First-principles data

[r2SCAN+rVV10] OH-terminated SiO2(101) (α-cristobalite, single silanols, 4.9 OH nm⁻²), etch step (*O)3Si(OCH3) + HF(g) → (*O)3SiF + CH3OH(g) (HF replacing OCH3), computational cell spanning 1.63 nm² in the surface plane (remark: not checked against measurements): binding energy of the reactant to the surface (negative if bound) = -0.77 eV, overall reaction energy (isolated reactants to isolated products) = -0.28 eV, final-state energy relative to the separated reactants (products still adsorbed) = -0.91 eV, energy required to desorb the volatile reaction product = 0.62 eV
[r2SCAN+rVV10] otherwise H-covered 4H-SiC(000-1) with bilayer steps, reaction SiH3CH3(g) → SiH2CH3* + H* (dissociative adsorption; SiH2CH3 goes to the C atom and H to the Si atom) at an atom of a step's edge and a top atom bonded to it (bare Si and bare C), 2.62 nm² cell (remark: not checked against measurements): binding energy before reaction (negative if bound) = -0.49 eV, E_rxn (product vs. separated reactants) = -3.16 eV
[rev-vdW-DF2//r2SCAN+rVV10] F-terminated m-HfO2(-111) (18.3 F nm⁻²), etch step *HfF4 + HCl(g) → *HfF4-Cl + H (on 1 O) (HCl splitting its H-Cl bond), bonded neighbors of one Hf in the initial state: O (1.96, 1.98, 2.22 Å), F (2.01, 2.05, 2.14, 2.34 Å), lateral cell area 1.31 nm² (remark: not checked against measurements; the surface is metastable, as it has a lower form): initial-state adsorption energy E_ads (negative values indicate binding) = -0.28 eV, product energy with respect to the separated reactants = 0.90 eV
[r2SCAN+rVV10] (2×1)-reconstructed Si(100) carrying one H on every dimer atom, etch step (*Si)2(*SiH)SiH + MeOH(g) → (*Si)2(*SiH)Si(OCH3) + H2(g) (MeOH replacing H), simulation cell with a 1.18 nm² cross-section parallel to the surface (remark: not checked against measurements): initial-state adsorption energy E_ads (negative values indicate binding) = -0.29 eV, overall reaction energy, separated reactants to separated products = -0.76 eV, E(adsorbed products) − E(separated reactants) = -0.81 eV, desorption energy of the gaseous reaction product = 0.05 eV
[rev-vdW-DF2//r2SCAN+rVV10] clean ruthenium (0001) surface, reaction HfCl4 → HfCl3* + Cl* (dissociative adsorption), cell cross-section 1.01 nm² parallel to the surface (remark: not checked against measurements): binding energy before reaction (negative if bound) = -2.40 eV, E_rxn (product vs. separated reactants) = -2.41 eV, reaction energy ΔE, separated reactants → product, at the most favorable site found = -2.47 eV
[rev-vdW-DF2//r2SCAN+rVV10] clean 2×2-reconstructed AlN(0001) with aluminum adatoms, reaction H2O(g) → OH* + H* (dissociative adsorption; OH goes to the Al rest atom and H to the Al adatom) at an adatom and the nearest rest atom (bare Al and bare Al), calculated in a cell of 1.00 square nanometers (remark: not checked against measurements): initial-state adsorption energy ΔE_ads (negative if energetically favourable) = -1.67 eV, energy change on forming the product from the separated reactants = -2.57 eV
[rev-vdW-DF2//r2SCAN+rVV10] β-Si3N4(10-10) with NH2 and NH coverages of 4.5 and 4.5 nm⁻², etch step (*N)3Si(NH2) + H2O(g) → (*N)3Si(OH) + NH3(g) (H2O replacing NH2), computational cell spanning 1.32 nm² in the surface plane (remark: not checked against measurements): binding energy of the reactant to the surface (negative if bound) = -0.56 eV, overall reaction energy (isolated reactants to isolated products) = -0.61 eV, ΔE_rxn (separated reactants → separated products, best site found) = -0.74 eV, final-state energy relative to the separated reactants (products still adsorbed) = -1.01 eV, energy required to desorb the volatile reaction product = 0.40 eV
[rev-vdW-DF2//r2SCAN+rVV10] clean copper (111) surface, reaction AlMe3 → AlMe2* + Me* (dissociative adsorption), cell cross-section 0.88 nm² parallel to the surface (remark: not checked against measurements): binding energy before reaction (negative if bound) = -0.74 eV, E_rxn (product vs. separated reactants) = -0.71 eV
[r2SCAN+rVV10] hydroxylated MgO(111), 13.1 bridging OH/nm², reaction O-H* + HfCl4 → O-HfCl3* + HCl (first ligand exchange), cell cross-section 0.91 nm² parallel to the surface (remark: not checked against measurements): binding energy before reaction (negative if bound) = -2.52 eV, reaction energy ΔE, separated reactants → separated products = -2.04 eV, reaction energy excluding product desorption (separated reactants to adsorbed products) = -2.47 eV, energy cost of desorbing the gaseous product from the surface = 0.43 eV
[HSE06-D3(BJ)//r2SCAN+rVV10] otherwise H-covered Ge(110), reaction SiHCl3(g) → SiHCl2* + Cl* (dissociative adsorption) at two bonded surface atoms (bare Ge and bare Ge), 1.36 nm² cell (remark: not checked against measurements): binding energy before reaction (negative if bound) = -0.52 eV, E_rxn (product vs. separated reactants) = -1.84 eV
[HSE06-D3(BJ)//r2SCAN+rVV10] amorphous Al2O3 film surface carrying 7.2 fluorine atoms per nm², ligand transfer F* + BCl3 → Cl* + BFCl2, which hands Cl to a top Al atom (originally bonded to 2 O and 2 F), simulation cell with a 1.11 nm² cross-section parallel to the surface (remark: not checked against measurements; one patch of a glass that a learned potential made; the surface is metastable, as it has a lower form): initial-state adsorption energy E_ads (negative values indicate binding) = -0.59 eV, overall reaction energy, separated reactants to separated products = -0.42 eV, E(adsorbed products) − E(separated reactants) = -0.90 eV, desorption energy of the gaseous reaction product = 0.48 eV
[RPBE//r2SCAN+rVV10] bare Ir(111), reaction Hf(NMe2)4 → Hf(NMe2)3* + NMe2* (dissociative adsorption), 1.02 nm² cell (remark: not checked against measurements): binding energy before reaction (negative if bound) = -0.07 eV, E_rxn (product vs. separated reactants) = 0.67 eV, reaction energy ΔE, separated reactants → product, at the most favorable site found = 0.54 eV
[r2SCAN+rVV10] clean rhodium (111) surface, reaction AlMe3 → AlMe2* + Me* (dissociative adsorption), cell cross-section 0.99 nm² parallel to the surface (remark: not checked against measurements; r2SCAN+rVV10's magnetism here may be an artefact): binding energy before reaction (negative if bound) = -2.60 eV, E_rxn (product vs. separated reactants) = -2.62 eV
[HSE06-D3(BJ)//r2SCAN+rVV10] bare amorphous InGaZnO4, etch step *In + *OH + HBr(g) → *In-Br + H2O(g) (HBr turning OH into H2O, with its Br going to In; once the site has reacted with 1 HBr), 1.16 nm² cell (remark: not checked against measurements; one patch of a glass that a learned potential made; the reference surface relaxed to a lower form): initial-state adsorption energy E_ads (negative values indicate binding) = -0.69 eV
[r2SCAN+rVV10] hydroxylated monoclinic ZrO2(-111), with 2.3 terminal OH, 2.3 bridging OH and 2.3 H2O per nm², reaction O-H* + Hf(NEtMe)4 → O-Hf(NEtMe)3* + HNEtMe (first ligand exchange), cell cross-section 1.33 nm² parallel to the surface (remark: not checked against measurements; other bonds change too): binding energy before reaction (negative if bound) = -1.48 eV
[r2SCAN+rVV10] InF3(01-12) surface, ligand transfer F* + GeCl4 → Cl* + GeFCl3, which hands Cl to a top In atom (originally bonded to 6 F), simulation cell with a 1.17 nm² cross-section parallel to the surface (remark: not checked against measurements): initial-state adsorption energy E_ads (negative values indicate binding) = -0.59 eV, overall reaction energy, separated reactants to separated products = -0.24 eV, E(adsorbed products) − E(separated reactants) = -0.60 eV, desorption energy of the gaseous reaction product = 0.36 eV
[r2SCAN+rVV10] Si(001)-(2×1):Cl, reaction P(SiH3)3(g) + Cl* → P(SiH3)2* + SiH3Cl(g) (exchange with a surface group; the two bonds swap partners) at a surface Ge atom next to Ge, cell cross-section 2.36 nm² parallel to the surface (remark: not checked against measurements): binding energy before reaction (negative if bound) = -0.31 eV, reaction energy ΔE, separated reactants → separated products = -0.31 eV, reaction energy excluding product desorption (separated reactants to adsorbed products) = 0.03 eV
[HSE06-D3(BJ)//r2SCAN+rVV10] non-crystalline Ta2O5 bearing 4.7 surface OH groups per nm², reaction O-H* + HfCp(NMe2)3 → O-Hf(C5H5)(NMe2)2* + HNMe2 (first ligand exchange), calculated in a cell of 1.27 square nanometers (remark: not checked against measurements; one patch of a glass that a learned potential made): initial-state adsorption energy ΔE_ads (negative if energetically favourable) = -1.68 eV, overall reaction energy ΔE (isolated reactants → isolated products) = -1.97 eV, overall reaction energy at the most favourable site found (isolated reactants → isolated products) = -2.24 eV, energy change on going from infinitely separated reactants to surface-bound products, before any desorb = -2.84 eV, ΔE for desorption of the volatile product = 0.87 eV
[r2SCAN+rVV10] Si0.75Ge0.25 (001) 2x1, clean, fully strained to Si, in-plane strain −1.0%, reaction SiH4(g) → SiH3* + H* (dissociative adsorption) at the two atoms of one dimer (bare Ge and bare Ge), cell cross-section 2.36 nm² parallel to the surface (remark: not checked against measurements; one random arrangement of the alloy): binding energy before reaction (negative if bound) = -0.39 eV, E_rxn (product vs. separated reactants) = -1.59 eV
[RPBE//r2SCAN+rVV10] clean aluminum (111) surface, reaction Mo(CO)6 → Mo(CO)5* + CO* (dissociative adsorption), cell cross-section 1.10 nm² parallel to the surface (remark: not checked against measurements): binding energy before reaction (negative if bound) = 0.19 eV, E_rxn (product vs. separated reactants) = 0.74 eV, reaction energy ΔE, separated reactants → product, at the most favorable site found = 0.58 eV
[ωB97M-V//r2SCAN+rVV10] bare wurtzite ZnO(10-10), ligand transfer O* + COF2 → O-COF* + F*, which hands F to a top Zn atom (originally bonded to 3 O), 1.34 nm² cell (remark: not checked against measurements): initial-state adsorption energy E_ads (negative values indicate binding) = -1.53 eV, product energy with respect to the separated reactants = -2.46 eV
[r2SCAN+rVV10] fluorinated β-Ga2O3(010), with 11.6 F per nm², ligand transfer F* + AlCl(CH3)2 → Cl* + AlF(CH3)2, which hands Cl to a top Ga atom (originally bonded to 3 F and 2 O; already with 2 Cl in place of as many F), 1.37 nm² cell (remark: not checked against measurements; the surface is metastable, as it has a lower form): initial-state adsorption energy E_ads (negative values indicate binding) = -2.17 eV